DFT results

Cl4Cs2I2Th (space group C2/m) | r2SCAN meta-GGA | energy of formation -2.27 eV per atom
MnCoNiAl (space group F-43m) | GGA-PBEsol | energy of formation -0.36 eV per atom
HfN4TaV2 (space group Pmm2) | r2SCAN meta-GGA | energy of formation -1.32 eV per atom
AlMgZn (space group F-43m) | AM05 | energy of formation 0.06 eV per atom
AgAu3Hf2 (space group P4mm) | DFT-LDA (remark: doubtful: it includes the strain energy of another functional's geometry) | energy of formation -0.51 eV per atom
Cd2Pd6Pt3Tl (space group C2/m) | GGA-PBEsol | energy of formation -0.20 eV per atom
La2InGe (space group Amm2) | r2SCAN meta-GGA | energy of formation -0.79 eV per atom
H6IrNaPb (space group P3m1) | DFT-LDA | energy of formation -0.30 eV per atom
BaSn2 (space group P6_3/mmc) | TM | energy of formation -0.64 eV per atom
RbAsH2 (space group Imm2) | GGA-PBEsol | energy of formation -0.21 eV per atom
AlMo2N4W (space group P3m1) | MS1 (remark: doubtful: it includes the strain energy of another functional's geometry) | energy of formation -0.31 eV per atom
Hf2Se4SnTe2 (space group C2/m) | rVV10 | energy of formation -0.75 eV per atom
O3S3V4 (space group C2) | DFT-LDA (remark: doubtful: it includes the strain energy of another functional's geometry) | energy of formation -1.57 eV per atom
BO4Sb (space group F-43m) | WC | energy of formation -1.22 eV per atom
As4BeSiSnZn (space group I-4) | HSE06 hybrid DFT | energy of formation -0.25 eV per atom
Al2TeSe (space group R3m) | r²SCAN+D3(BJ) | energy of formation -0.58 eV per atom
ordered In0.4Ga0.2Al0.4P (space group R3m) | GGA-PBEsol | energy of formation -0.37 eV per atom
Al2Tl2SSe3 (space group P3m1) | vdW-DF (remark: doubtful: it includes the strain energy of another functional's geometry) | energy of formation -0.78 eV per atom
CdSeSnTe (space group R3m) | WC | energy of formation -0.25 eV per atom
InGa (space group Fd-3m) | DFT-LDA | energy of formation 0.09 eV per atom
CaMgS2 (space group R-3m) | GGA-PBEsol | energy of formation -1.84 eV per atom
C2HgN2S2 (space group P21/c) | HSE06+D3(BJ) | energy of formation 0.28 eV per atom [expt.: C2HgN2S2 (thiocyanate, C2/m): formation enthalpy = 48 kcal/mol (single crystal)]
Cd5PbSe6 (space group R3) | GGA-PBEsol | energy of formation -0.50 eV per atom
In4GaN5 (space group C2/m) | GGA-PBEsol | energy of formation 0.14 eV per atom